First-principles data

Crystal & Symmetry & Case & Method & Remark & Result \\
\hline
wurtzite H4NF & - & - & r²SCAN & - & static dielectric constant ε0 4 \\
Co3PdNi3 & R3 & - & EAM (force field) & without LO-TO splitting & highest phonon wavenumber at q = 0 (without LO–TO splitting) 273 1/cm \\
GdYBi2 & R-3m & - & PET-OMat-S (machine-learned potential) & - & C44 37.91 GPa; VRH Poisson's ratio 0.284; speed of sound (longitudinal, polycrystalline) 3.155 km s⁻¹; polycrystalline shear wave velocity 1.732 km s⁻¹; Debye temperature derived from elastic moduli 180.4 K \\
CuNi4FeS8 & F-43m & on the lattice of CuCr4FeS8 & LDA & - & net magnetization 0.1 μ_B/atom \\